Calculated properties

Ca₃NiAl₃Si₂ (P6̄2m) was studied in r²SCAN (remark: doubtful), where its electronic DOS in a window of about ±0.2 eV centered on the Fermi energy equals 0.440 states/eV per atom. Ta₂Se (P4/nmm) (ε_[100] = +2.4%, uniaxial) was studied in r2SCAN-L, where its electronic DOS in a window of about ±0.2 eV centered on the Fermi energy equals 0.577 states/eV per atom. CaMgScIn (F4̄3m) was studied in SOGGA, where its electronic DOS in a window of about ±0.2 eV centered on the Fermi energy equals 0.661 states/eV per atom, its avg. Fermi velocity vF equals 2.918 10⁵ m/s, its Hill-averaged shear modulus GH equals 30.72 GPa, its E_VRH equals 76.01 GPa, its C11 equals 67.04 GPa and its C12 equals 38.78 GPa. Within r2SCAN+SOC, Sr₂ZnCd₃Ga₂Si₂ (C2) is found to have an electronic DOS in a window of about ±0.2 eV centered on the Fermi energy of 0.229 states/eV per atom. Within GGA-PBEsol, Mg2YPd2 (I4/mmm) is found to have an electronic DOS in a window of about ±0.2 eV centered on the Fermi energy of 0.497 states/eV per atom. Within r²SCAN, MgPtP (P6̄m2) (lattice fixed to that of MgNiP) is found to have an electronic DOS in a window of about ±0.2 eV centered on the Fermi energy of 0.269 states/eV per atom, an avg. Fermi velocity vF of 10.26 10⁵ m/s, a polarization-averaged intraband plasma energy of 7.420 eV, an in-plane Drude plasma frequency of 8.451 eV, a Drude ħω_p (c-axis component) of 4.729 eV and a direction-averaged ρλ of 10.06 10⁻¹⁶ Ω m². PtNiGeSi (Pmm2) (at 7.5 GPa) was studied in r²SCAN, where its electronic DOS in a window of about ±0.2 eV centered on the Fermi energy equals 0.215 states/eV per atom and its avg. Fermi velocity vF equals 6.722 10⁵ m/s. Within r²SCAN, MgLa2Zn (P4/mmm) is found to have an electronic DOS in a window of about ±0.2 eV centered on the Fermi energy of 0.883 states/eV per atom, an avg. Fermi velocity vF of 3.194 10⁵ m/s, a polarization-averaged intraband plasma energy of 3.465 eV, an in-plane Drude plasma frequency of 3.207 eV, a Drude ħω_p (c-axis component) of 3.929 eV and a direction-averaged ρλ of 18.17 10⁻¹⁶ Ω m².